reaction HCOOH* → HCOO* + H* on Rh(111) precovered with 1.3 hfac per nm², 1.57 nm² cell, hfac: hexafluoroacetylacetonate / rev-vdW-DF2 (remark: not checked against measurements) / reaction energy (each species adsorbed separately) -0.58 eV
hydroxylated β-Ga2O3(010), with 5.8 terminal OH and 5.8 bridging OH per nm², etch step *Ga + *OH + HF(g) + NH3(g) → *Ga-F + H2O(g) + NH3(g) (HF turning OH into H2O, with NH3 as the proton's relay), 1.37 nm² cell / rev-vdW-DF2//r2SCAN+rVV10 (remark: not checked against measurements) / reaction energy (from the separated reactants to the separated products) 0.13 eV / reaction energy (from the separated reactants to the separated products, at the best site found) -0.38 eV / reaction energy (from the separated reactants to the adsorbed products, before desorption) -1.92 eV